First-principles data

Formula	Symmetry	Functional	Average volume per atom [Å^3/atom]
Au$_{3}$Ni$_{4}$In$_{2}$	C2/m	HSE06	15